Simulation summary

Crystal; Space group; System; Theory; Remark; Result
B8 AlP; -; neutral antisite Al on the P sublattice, 72-atom cell; DFT (PBEsol); -; density of states within about 0.4 eV of the Fermi level 0.153 states/eV per atom
Co2PtNiCu4; P3m1; (11-20) surface, 5.1 Å film; r2SCAN+rVV10; -; calculated band gap 0.00 eV
InFeB₂O₆; R3̄; -; DFT (r2SCAN); not the ground state; "lattice constant a 4.739 Å; lattice constant c 15.00 Å"
Y₂AuIn₈; P4/mmm; neutral native Y interstitial, 33-atom cell; DFT (r2SCAN); -; largest shift of a host atom 0.290 Å
Ni₅Ga₂Sb; I4/mmm; neutral Sb vacancy, 32-atom cell, from the pure elements; r2SCAN+SOC; doubtful: it includes the strain energy of another functional's geometry; defect formation energy 2.59 eV
Nb₄W₂Si₃Ge; Amm2; -; DFT (r2SCAN); -; "density 9.603 g/cm³; mean distance to the nearest neighbour 2.524 Å; lattice constant a 3.540 Å; lattice constant b 9.361 Å; lattice constant c 9.354 Å; mean distance from Si to its 9 nearest neighbours 2.597 Å"
Ba₃Ag₄Sn₂; C2/m; -; DFT (r2SCAN); -; volume 32.2 Å³ per atom
kotulskite (PdTe); P63/mmc; S substituting for Te, 1 in 16; DFT (r2SCAN); -; substitution energy 0.58 eV
(101) SrRhGa surface; P4/nmm; 7.5 Å film; PET-OMAD-S (machine-learned potential); -; surface energy 0.84 J/m²
K5HBr4; I4/mmm; -; LAK; -; "calculated widest gap near the Fermi level 3.668 eV; calculated gap between filled and empty levels 3.668 eV"
Co₆HfZr₂Si₆; Fmmm; -; DFT (PBEsol); -; density of states within about 0.4 eV of the Fermi level 0.564 states/eV per atom
RuCuO₄; P2₁/c; -; DFT (PBEsol); without LO-TO splitting; top optical phonon 737 cm⁻¹
Li3MoO3F3; R3; -; DFT (PBEsol); -; "calculated widest gap near the Fermi level 4.044 eV; calculated gap between filled and empty levels 4.044 eV"
(110) Ti₃Pd₂ surface; P4/mmm; 8.0 Å film; r2SCAN+rVV10; -; "density of states within about 0.2 eV of the Fermi level 0.956 states/eV per atom; spin polarisation near the Fermi level 16.81 %; largest spin moment on one atom 1.364 μB"
ErCuSi; P6₃/mmc; substitutional Lu on the Er site, 1 in 8; DFT (r2SCAN); doubtful; density of states within about 0.4 eV of the Fermi level 1.235 states/eV per atom
rhombohedral Bi2Se3; R-3m; Al substituting for Bi, 1 in 14; DFT (r2SCAN); doubtful: it includes the strain energy of another functional's geometry; substitution energy -0.90 eV